Task: estimate the DFT (LDA) result for Al4Zr2C5 (R-3m).
Answer: density of states within about 0.4 eV of the Fermi level 0.169 states/eV per atom

Task: estimate the MS2 result for GaAl3N3P (P3m1).
Answer: density of states within about 0.4 eV of the Fermi level 0.055 states/eV per atom